Q: What does ωB97M-V/C-PCM//B3LYP-D4 give for aqueous-phase scission of the silicon–germanium bond in SiF3-GeH3 (a molecular model for SiGe) by the OH⁻ ion (plus 3 explicit H2O, etchant conc. 1 M, proceeding associatively) (remark: this method missed its lab check)?
A: The product-complex free energy at 25 °C, referenced to the free reactants is -174.5 kJ/mol.

Task: estimate the r²SCAN-D4/SMD//B3LYP-D4 result for HF2⁻ attack with Si–N bond breaking at the Si(OH)2-NH site of a Si(OH)2NH(SiH2NH)3 ring cluster representing silicon nitride in aqueous medium (plus 3 explicit H2O, etchant conc. 1 M, proceeding associatively) (remark: this method missed its lab check).
Answer: product-complex free energy at 25 °C, referenced to the free reactants -36.6 kJ/mol

Task: estimate the ωB97M-V/SMD//B3LYP-D4 result for the aqueous cleavage of the Si-Ge bond of Si(GeH3)(OH)2-GeH3 (a cluster model of SiGe) by OH⁻ with N(CH3)4⁺ (3 further explicit waters, etchant at 1 mol/L, its parts already together, associative path) (remark: this method missed its lab check).
Answer: product-complex free energy at 25 °C, referenced to the free reactants -118.3 kJ/mol

Task: estimate the LC-ωPBE-D3(BJ)/SMD//B3LYP-D4 result for the splitting of the Si–N linkage of Si(OSiH3)2(NH2)-NHSiH3 (a molecular model of silicon oxynitride) by a molecule of H3PO4 in aqueous media (plus 3 explicit H2O, etchant conc. 1 M, proceeding associatively) (remark: this method missed its lab check).
Answer: product-complex free energy at 25 °C, referenced to the free reactants -32.8 kJ/mol

Q: What does ωB97M-V/C-PCM//B3LYP-D4 give for the reaction [In(OH)3–NH2]⁻(aq) + HF2⁻(aq) (In–N cleavage, cluster model of InN in base) (explicit solvation by 3 further H2O, 1 mol dm⁻³ etchant, mechanism in which the metal first coordinates the new ligand) (remark: this method missed its lab check; continuum solvation is poor at so high a charge; includes the metal's uptake of water; the metal may hold too few waters)?
A: The product-complex free energy at 25 °C, referenced to the free reactants is -62.4 kJ/mol.

Q: What does ωB97M-V/C-PCM//B3LYP-D4 give for aqueous-phase scission of the silicon–oxygen bond in Si(OSiH3)2(OH)-OSiH3 (a molecular model for SiO2) by the H2F3⁻ ion (plus 3 explicit H2O, etchant conc. 1 M, proceeding associatively) (remark: this method missed its lab check)?
A: The product-complex free energy at 25 °C, referenced to the free reactants is 26.8 kJ/mol.

Q: What does ωB97M-V/SMD//B3LYP-D4 give for the aqueous cleavage of the Si-Si bond of Si(AsH2)(SiH3)(OH)-SiH3 (a cluster model of silicon with arsenic) by OH⁻ (plus 3 explicit H2O, etchant conc. 1 M, proceeding associatively) (remark: this method missed its lab check)?
A: The product-complex free energy at 25 °C, referenced to the free reactants is -102.9 kJ/mol.

Task: estimate the PBE0-D3(BJ)/SMD//B3LYP-D4 result for acid hydrolysis of the Si–F bond in Si(OH)2F-F by aqueous H3O⁺ (plus 3 explicit H2O, etchant conc. 1 M, proceeding associatively) (remark: this method missed its lab check; probably too high, as the hydronium must stay beside the bond).
Answer: product-complex free energy at 25 °C, referenced to the free reactants 53.5 kJ/mol

Q: What does DLPNO-CCSD(T)/CBS//B3LYP-D4 plus ωB97M-V/SMD solvation give for the breaking of the silicon-silicon bond in SiH2(SiH3)-SiH3 (a molecular model of silicon) by the NH2O⁻ ion in water (plus 3 explicit H2O, etchant conc. 1 M, proceeding associatively) (remark: this method missed its lab check)?
A: The product-complex free energy at 25 °C, referenced to the free reactants is -55.8 kJ/mol.

Q: What does ωB97M-V/C-PCM//B3LYP-D4 give for the wet-etch step in which H2SO4 in water breaks the Si-O bond of the SiO2 cluster model SiF3-OSi(OH)3 (extra explicit H2O: 3, etchant: 1 mol/L, preassociated, mechanism: associative) (remark: this method missed its lab check)?
A: The product-complex free energy at 25 °C, referenced to the free reactants is 33.5 kJ/mol.

Q: What does r²SCAN-D4/SMD//B3LYP-D4 give for aqueous-phase silicon–oxygen bond cleavage by H3PO4 in hydrogen silsesquioxane modeled as the SiH(OH)2–OSiH3 cluster (plus 3 explicit H2O, etchant conc. 1 M, proceeding associatively) (remark: this method missed its lab check)?
A: The product-complex free energy at 25 °C, referenced to the free reactants is 20.2 kJ/mol.

Task: estimate the r²SCAN-D4/SMD//B3LYP-D4 result for hydrolysis of the Ge–N bond by liquid water in the Ge(OH)3-NHGe(OH)3 cluster model of an oxidized germanium nitride surface (3 additional explicit water molecules, pure water, associative mechanism) (remark: this method missed its lab check).
Answer: product-complex free energy at 25 °C, referenced to the free reactants -21.8 kJ/mol